Q: What does DFT-LDA give for Pt4NbSe8Te2 [P3m1] (ε_biax = +1.6% in the (0001) plane)?
A: The density of states within about 0.4 eV of the Fermi level is 0.381 states/eV per atom.

Q: What does OFR2 give for La2YNi9 [R-3m] (+3.38% shear strain between [0001] and [1-100])?
A: The density of states within about 0.4 eV of the Fermi level is 0.982 states/eV per atom.

Task: estimate the DFT-LDA result for scandium zirconium nitride (Sc8ZrN6) [R-3] (at a pressure of 1.5 GPa).
Answer: density of states within about 0.4 eV of the Fermi level 0.379 states/eV per atom

Q: What does vdW-DF2 give for iron aluminum germanide (Fe2AlGe) [I4/mmm]?
A: The density of states within about 0.4 eV of the Fermi level is 0.855 states/eV per atom, the spin polarisation near the Fermi level is -4.45 % and the largest spin moment on one atom is 0.113 μB.

Task: estimate the r2SCAN+rVV10 result for iron tin selenide (Fe3SnSe2) [P6_3/mmc] (with the lattice vectors of Fe3SnTe2).
Answer: density of states within about 0.4 eV of the Fermi level 0.615 states/eV per atom, spin polarisation near the Fermi level -64.27 %, largest spin moment on one atom 3.065 μB and orbital moment of the most magnetic element 0.084 μB

Task: estimate the rev-vdW-DF2 result for tantalum tungsten selenide (TaW3Se8) [Imm2].
Answer: density of states within about 0.4 eV of the Fermi level 0.307 states/eV per atom

Task: estimate the DFT (PBEsol) result for the Ta-Co-Ru-Pt compound Ta5CoRu5Pt [Imm2] (shear strain of +4.5% between the [010] and [001] directions).
Answer: density of states within about 0.4 eV of the Fermi level 0.767 states/eV per atom, energy relative to the unstrained cell 9.886 meV/atom and shear stress 4.833 GPa

Q: What does DFT (PBEsol) give for Mn6B2Si [Immm] (ε_biax = -2.4% in the (100) plane)?
A: The density of states within about 0.4 eV of the Fermi level is 1.070 states/eV per atom, the energy relative to the unstrained cell is 19.09 meV/atom and the mean in-plane stress, positive in tension is -13.67 GPa.

Task: estimate the SCAN result for HfTi2Si3 [C2/c].
Answer: density of states within about 0.4 eV of the Fermi level 0.393 states/eV per atom

Q: What does DFT (PBEsol) give for the Fe-Ru-Au compound Fe2Ru9Au [P4/mmm]?
A: The density of states within about 0.4 eV of the Fermi level is 1.116 states/eV per atom, the spin polarisation near the Fermi level is -4.76 % and the largest spin moment on one atom is 1.116 μB.

Q: What does DFT (PBEsol) give for the U-Re-Os-Al compound U4ReOsAl6 [P-3m1]?
A: The density of states within about 0.4 eV of the Fermi level is 1.622 states/eV per atom, the spin polarisation near the Fermi level is 40.97 % and the largest spin moment on one atom is 1.814 μB.

Q: What does DFT (PBEsol) give for the Ta-Mo-Co-Ni compound Ta2MoCo8Ni [P3m1]?
A: The density of states within about 0.4 eV of the Fermi level is 1.345 states/eV per atom, the spin polarisation near the Fermi level is -17.47 % and the largest spin moment on one atom is 0.976 μB.

Q: What does r2SCAN+rVV10 give for Al3B4N5As2 [Imm2]?
A: The density of states within about 0.4 eV of the Fermi level is 0.109 states/eV per atom.

Q: What does r2SCAN meta-GGA give for the Mg-Cd-Sc-Ag compound MgCdSc3Ag [I4/mmm]?
A: The density of states within about 0.4 eV of the Fermi level is 0.871 states/eV per atom.

Task: estimate the HSE06 hybrid DFT result for vanadium tungsten oxide (VWO4) [Pmc2_1] (with the lattice vectors of TiVO4).
Answer: density of states within about 0.4 eV of the Fermi level 0.116 states/eV per atom, spin polarisation near the Fermi level -0.57 % and largest spin moment on one atom 1.583 μB

Q: What does DFT-LDA give for m-Nb12O29 (ε_biax = +0.8% in the (100) plane)?
A: The density of states within about 0.4 eV of the Fermi level is 0.172 states/eV per atom.

Q: What does DFT-LDA give for titanium carbide (Ti3C) [Pnma]?
A: The density of states within about 0.4 eV of the Fermi level is 0.841 states/eV per atom.

Task: estimate the DFT (PBEsol) result for tantalum tungsten nitride (TaWN2) [P-3m1].
Answer: density of states within about 0.4 eV of the Fermi level 0.352 states/eV per atom

Task: estimate the rVV10 result for MoCrS4Cl [P4/nmm].
Answer: density of states within about 0.4 eV of the Fermi level 0.363 states/eV per atom, shear modulus (Hill average) 15.66 GPa, Young's modulus (Hill average) 40.91 GPa, largest spin moment on one atom 2.589 μB and Poisson's ratio (Hill average) 0.306

Task: estimate the HSEsol result for lithium magnesium yttrium sulfide (Li2MgY3S6) [C2/m] (shear strain of +1.5% between the [001] and [010] directions).
Answer: density of states within about 0.4 eV of the Fermi level 0.205 states/eV per atom

Task: estimate the DFT-LDA result for Sc8AsPBi6 [Immm] (+1% biaxial strain parallel to (100), zero out-of-plane strain).
Answer: density of states within about 0.4 eV of the Fermi level 0.292 states/eV per atom

Q: What does DFT (PBEsol) give for MgNi2Ga [Pm-3m]?
A: The density of states within about 0.4 eV of the Fermi level is 0.542 states/eV per atom, the shear modulus (Hill average) is 45.99 GPa, the Young's modulus (Hill average) is 122.7 GPa, the highest zone-centre vibration of the computed cell is 334.1 cm⁻¹ and the Poisson's ratio (Hill average) is 0.334.

Task: estimate the DFT (PBEsol) result for HfW4Si3C8 [P3m1] (+3% biaxial strain in the (0001) plane).
Answer: density of states within about 0.4 eV of the Fermi level 0.480 states/eV per atom, energy relative to the unstrained cell 24.53 meV/atom and mean in-plane stress, positive in tension 10.06 GPa

Task: estimate the TM result for VZr3Si4C8 [P1].
Answer: density of states within about 0.4 eV of the Fermi level 0.212 states/eV per atom

Task: estimate the DFT-LDA result for Mo2V2SeTe7 [P3m1].
Answer: density of states within about 0.4 eV of the Fermi level 0.457 states/eV per atom, spin polarisation near the Fermi level -6.90 % and largest spin moment on one atom 0.670 μB

Task: estimate the r2SCAN meta-GGA result for IrLu6TeSe [P-62c].
Answer: density of states within about 0.4 eV of the Fermi level 0.793 states/eV per atom

Task: estimate the HSEsol result for the Co-Ag-Au-In compound CoAg3Au3In5 [P3m1] (remark: doubtful: the run may have ended in a false, metastable or unconverged electronic or spin state).
Answer: density of states within about 0.4 eV of the Fermi level 0.369 states/eV per atom, spin polarisation near the Fermi level -15.56 % and largest spin moment on one atom 2.623 μB

Q: What does r2SCAN+rVV10 give for Mn2CN2O2 [C2/m]?
A: The density of states within about 0.4 eV of the Fermi level is 0.349 states/eV per atom and the largest spin moment on one atom is 3.547 μB.

Task: estimate the r2SCAN meta-GGA result for lanthanum gold oxide (LaAu7O12) [Im-3].
Answer: density of states within about 0.4 eV of the Fermi level 0.277 states/eV per atom

Task: estimate the rMS-RPBEl result for the Hf-Ru compound Hf11Ru [Immm].
Answer: density of states within about 0.4 eV of the Fermi level 1.044 states/eV per atom

Q: What does OFR2 give for hafnium zinc carbide (Hf4ZnC3) [P6_3/mmc]?
A: The density of states within about 0.4 eV of the Fermi level is 0.314 states/eV per atom.

Q: What does rSCAN give for Ta3Co4Ge4 [Immm]?
A: The density of states within about 0.4 eV of the Fermi level is 0.537 states/eV per atom.